According to r2SCAN, the iron germanide Fe₅Ge₂ in C2/m, no. 12 has an elastic shear modulus of 55 GPa and an E of 147 GPa. According to r2SCAN, the V-Co-Ga compound V₃Co₃Ga₂ in Pn-3m, no. 224 has an elastic shear modulus of 98 GPa and an E of 251 GPa.